Computed values

r²SCAN run on MgLa2O4 in I4/mmm finished: a-axis length = 3.888 Å, length of lattice vector c = 12.52 Å, mass density = 6.424 g/cm3, mean distance to the closest neighbouring atom = 2.132 Å
GGA-PBEsol run on FeCoB2 in P2_1/m finished: a-axis length = 3.921 Å, b = 3.003 Å, length of lattice vector c = 5.182 Å, mass density = 7.425 g/cm3, mean distance to the closest neighbouring atom = 1.950 Å, interaxial angle β in the conventional cell = 90.65 °
PBE+D3(BJ) run on 3R-NbSe2 in R3m, -3% biaxial strain in the (0001) plane finished: a-axis length = 3.314 Å, length of lattice vector c = 18.77 Å, mass density = 7.002 g/cm3, mean distance to the closest neighbouring atom = 2.571 Å, shortest bond length from Nb to its first coordination sphere = 2.570 Å, maximum first-shell bond length around niobium = 2.574 Å; vs experiment: unstrained NbSe2 (3R, R3m): a = 3.459 Å; unstrained NbSe2 (4H): density 6.46 g/cm³
r²SCAN run on dhcp Al finished: a-axis length = 2.826 Å, length of lattice vector c = 9.205 Å, mass density = 2.815 g/cm3, mean distance to the closest neighbouring atom = 2.821 Å, shortest bond length from Al to its first coordination sphere = 2.821 Å, maximum first-shell bond length around aluminum = 2.826 Å; vs experiment: Al (phase not stated): density 2.7 g/cm³ (293 K, cubic)
PBE+U run on CuVTiO4 in C2/m finished: a-axis length = 10.48 Å, b = 6.044 Å, length of lattice vector c = 5.989 Å, interaxial angle β in the conventional cell = 124.6 °
GGA-PBEsol run on ZrS2 in Pca21 finished: a-axis length = 6.376 Å, b = 6.014 Å, length of lattice vector c = 6.084 Å, mass density = 4.423 g/cm3, mean distance to the closest neighbouring atom = 2.514 Å, shortest bond length from Zr to its first coordination sphere = 2.469 Å; vs experiment: ZrS2 (hexagonal, P-3m1): density 3.82 g/cm³ (298 K)
GGA-PBEsol run on Pb3SnS4 in P4/mmm, +0.8% biaxial strain in the (110) plane finished: a-axis length = 4.156 Å, length of lattice vector c = 11.85 Å, mass density = 7.043 g/cm3, out-of-plane strain ε⊥ for the (110) orientation = -0.160 %
GGA-PBEsol run on Co4GeSi in Pmc2_1, no spin finished: a-axis length = 3.715 Å, b = 7.096 Å, length of lattice vector c = 4.887 Å, mass density = 8.672 g/cm3, mean distance to the closest neighbouring atom = 2.313 Å
GGA-PBEsol run on Be3La2P4 in P-6m2 finished: a-axis length = 7.374 Å, length of lattice vector c = 4.160 Å, mass density = 3.635 g/cm3, mean distance to the closest neighbouring atom = 2.290 Å
GGA-PBEsol run on NbP in I4_1md, -2% uniaxial strain along [110] finished: a-axis length = 3.285 Å, length of lattice vector c = 11.41 Å, mass density = 6.684 g/cm3, mean distance to the closest neighbouring atom = 2.490 Å, shortest bond length from P to its first coordination sphere = 2.490 Å, maximum first-shell bond length around phosphorus = 2.531 Å; vs experiment: unstrained NbP (tetragonal, I41md): density 6.5 g/cm³ (298 K); unstrained NbP (β, NbAs type, I41md): a = 3.334, c = 11.378 Å
PBE+D3(BJ) run on AuAlCl4 in C2/m, at 2 GPa finished: a-axis length = 11.13 Å, b = 3.401 Å, length of lattice vector c = 6.862 Å, mass density = 4.819 g/cm3, mean distance to the closest neighbouring atom = 2.381 Å, shortest bond length from Al to its first coordination sphere = 2.294 Å
PBE+U run on EuCu2GeSe4 in P3_121 finished: a-axis length = 6.511 Å, length of lattice vector c = 16.17 Å
GGA-PBEsol run on Si2CGe in Cm, +1.2% uniaxial strain along [100] finished: a-axis length = 18.67 Å, b = 3.412 Å, length of lattice vector c = 6.019 Å, mass density = 3.882 g/cm3, mean distance to the closest neighbouring atom = 2.021 Å, shortest bond length from Ge to its first coordination sphere = 2.269 Å
GGA-PBE run on Fe2GaN3 in Imm2, +2.4% biaxial strain in the (100) plane finished: a-axis length = 3.051 Å, b = 9.671 Å, length of lattice vector c = 4.328 Å, mass density = 5.811 g/cm3, mean distance to the closest neighbouring atom = 1.867 Å, shortest bond length from N to its first coordination sphere = 1.842 Å
GGA-PBE run on BaSrRu2O6 in Imm2, +0.8% biaxial strain in the (001) plane finished: a-axis length = 5.708 Å, b = 8.061 Å, length of lattice vector c = 5.666 Å, mass density = 6.664 g/cm3, mean distance to the closest neighbouring atom = 2.137 Å, shortest bond length from Ru to its first coordination sphere = 2.016 Å
GGA-PBEsol run on CdHgTe2 in P-4m2 finished: a-axis length = 4.607 Å, length of lattice vector c = 6.490 Å, mass density = 6.850 g/cm3, mean distance to the closest neighbouring atom = 2.815 Å, shortest bond length from Te to its first coordination sphere = 2.813 Å, maximum first-shell bond length around tellurium = 2.822 Å
LDA run on Ni2Cu5 in R-3m, -1.2% biaxial strain in the (0001) plane finished: a-axis length = 2.434 Å, length of lattice vector c = 42.84 Å, mass density = 9.861 g/cm3, mean distance to the closest neighbouring atom = 2.434 Å, shortest bond length from Cu to its first coordination sphere = 2.434 Å, maximum first-shell bond length around copper = 2.504 Å
GGA-PBE run on SmMn2Pd9 in R-3m finished: a-axis length = 5.263 Å, length of lattice vector c = 26.23 Å
GGA-PBE run on AlIn2GaO6 in R3, -3% biaxial strain in the (0001) plane finished: a-axis length = 5.129 Å, length of lattice vector c = 14.29 Å, mass density = 6.464 g/cm3, mean distance to the closest neighbouring atom = 1.969 Å, shortest bond length from In to its first coordination sphere = 2.071 Å, maximum first-shell bond length around indium = 2.273 Å
PBE+D3(BJ) run on VSnS3Se in P3m1, -3.6% uniaxial strain along [1-100] finished: a-axis length = 3.433 Å, length of lattice vector c = 11.61 Å, mass density = 4.714 g/cm3, mean distance to the closest neighbouring atom = 2.468 Å, shortest bond length from Se to its first coordination sphere = 2.652 Å, maximum first-shell bond length around selenium = 2.654 Å
GGA-PBE run on NiZnSn4 in I4/mcm finished: a-axis length = 6.633 Å, length of lattice vector c = 12.02 Å
GGA-PBEsol run on ZrTiO4 in Cm finished: a-axis length = 12.69 Å, b = 3.859 Å, length of lattice vector c = 6.784 Å, mass density = 4.242 g/cm3, mean distance to the closest neighbouring atom = 1.908 Å, interaxial angle β in the conventional cell = 106.8 °; vs experiment: ZrTiO4 (orthorhombic, Pbcn): density 5.15 g/cm³ (theoretical density from unit cell)
PBE+U run on EuAg4In8 in Fmmm finished: a-axis length = 5.925 Å, b = 14.40 Å, length of lattice vector c = 14.52 Å
GGA-PBE run on Sn3CGe2 in I-4m2, +1.5% biaxial strain in the (001) plane finished: a-axis length = 4.173 Å, length of lattice vector c = 17.46 Å, mass density = 5.607 g/cm3, mean distance to the closest neighbouring atom = 2.505 Å, shortest bond length from Ge to its first coordination sphere = 2.636 Å, maximum first-shell bond length around germanium = 2.643 Å